AM05 run on D03 Fe3Ga (space group Fm-3m, No. 225), Si_{Fe} (next to 8 Fe), 4.17% Si finished: DOS within ~0.4 eV of E_F = 1.020 states/eV per atom, spin polarization P close to the Fermi level = -28.19 %, total spin magnetic moment of the cell = 42.4 μB, highest spin magnetic moment among all atomic sites = 2.439 μB
PET-MAD-S 1.6 (machine-learned potential) run on Be3Zn3Si5GeAs12 (space group P1) finished: Hill shear modulus = 50.41 GPa, modulus of elasticity (Hill average) = 122.7 GPa, max. Γ phonon freq. (computed cell) = 516.1 cm⁻¹, formation energy referenced to the C2 phases of BeZnSi2As4 and BeZnGe2As4 = -0.527 meV per atom, ν (Hill average) = 0.217, isotropic aggregate V_P = 5.548 km/s
HSE06 hybrid DFT run on LaScNi2Si2(11-20) surface (space group P-3m1, No. 164), 6.2 Å film (remark: doubtful: it includes the strain energy of another functional's geometry) finished: surface energy per unit area = 1.69 J/m^2
r2SCAN meta-GGA run on CsCaSbCl6 (space group P312, No. 149) finished: formation energy per atom = -1.89 eV atom⁻¹
HSE06 hybrid DFT run on SnTe5, (100)-oriented film, about 11 Å thick, with Se for the outermost Te finished: electron work function = 5.77 eV
DFT (PBEsol) run on FeAuSb4(110) surface (space group P2/m, No. 10), 9.4 Å film finished: DOS within ~0.2 eV of E_F = 0.433 states/eV per atom
PET-OMAD-S+D3(BJ) (machine-learned potential) run on ZrSe5 (space group Cmcm, No. 63) (remark: without LO-TO splitting) finished: highest-frequency Γ mode without LO–TO splitting = 301 cm⁻¹
r²SCAN+rVV10 run on Hf2ZrCoCu2Al3(110) surface (space group Amm2, No. 38), 5.6 Å film finished: DOS within ~0.2 eV of E_F = 0.750 states/eV per atom
HISS run on Pd2AuBi(110) surface (space group Fm-3m, No. 225), 9.3 Å film finished: calculated E_g = 0.00 eV
DFT (PBEsol) run on CdSn5Se6(010) surface (space group C2/m, No. 12), 12.5 Å film finished: ionisation energy = 4.56 eV
HSE06 hybrid DFT run on InSbTe2 (space group R-3m), (10-10) surface, 6.4 Å film (remark: doubtful: it includes the strain energy of another functional's geometry) finished: surface energy per unit area = 0.18 J/m^2
WC run on CoAgCu4 (space group P4mm, No. 99) finished: DOS within ~0.2 eV of E_F = 0.636 states/eV per atom, spin polarization P close to the Fermi level = -55.18 %, highest spin magnetic moment among all atomic sites = 1.673 μB
HSEsol run on ordered In0.5Al0.5N(010) surface (space group Pna2_1, No. 33), 16.6 Å film finished: conduction band minimum below the vacuum level = 3.80 eV
MS1 run on YbZn11 (space group I41/amd), Cd substituting for Zn (site 1 of 3), 1 in 22 (remark: doubtful: it includes the strain energy of another functional's geometry) finished: ΔE_sub = 0.09 eV
LAK run on SnGeO3 (space group R-3) finished: median optical excitation energy = 7.699 eV
DFT (PBEsol) run on Hf2ZrCo (space group Cmc2_1, No. 36) finished: calculated E_g = 0.00 eV
DFT (PBEsol) run on Zr5S8 (space group C2/m), neutral Zr vacancy (site 1 of 3), 26-atom cell, Zr-rich finished: E_form = 2.75 eV
r2SCAN meta-GGA run on Sr2Ta2O7 (strontium pyrotantalate) (space group C2/m, No. 12), (110) face, 16.7 Å film finished: surface energy per unit area = 0.64 J/m^2
DFT-LDA run on Y4GeBi2Te (space group P2/m, No. 10), Bi_{Ge}^{0}, 32-atom cell finished: DOS within ~0.4 eV of E_F = 0.223 states/eV per atom
EAM (force field) run on Ti5Co4Cu (space group P4/mmm, No. 123) finished: wavenumber of the lowest-lying optical phonon at the Brillouin zone centre (negative if imaginary) = 79.98 cm⁻¹
DFT (PBEsol) run on Heusler NbCo2Al (space group Fm-3m) finished: unit cell dimension a = 5.890 Å, ρ_calc = 7.727 g/cm3, ⟨d_NN⟩ = 2.551 Å, mean bond length at the Nb site for 8-fold coordination = 2.551 Å [observed: a = 5.946 Å (L2_1 (Heusler))]
BEEF-vdW run on SnSi2GeSe8 (space group C2, No. 5) finished: formation energy per atom = -0.36 eV atom⁻¹
PET-OMat-S (machine-learned potential) run on Mo5Si3 (space group C2/c), Ga substituting for Si (next to 8 Mo and 2 Si), 1 in 12 finished: ΔE_sub = 0.95 eV
MACE-MPA-0 (machine-learned potential) run on FePtNi3 (space group Cm, No. 8) finished: cell volume per atom = 12.4 A^3/atom